YAl3N4 (Cm), Ar at an interstitial site, atomically ordered alloy by HSE06 (remark: this charge state isn't settled) -> distance from the Ar atom to its nearest neighbour, N (charge 0) 2.50 Å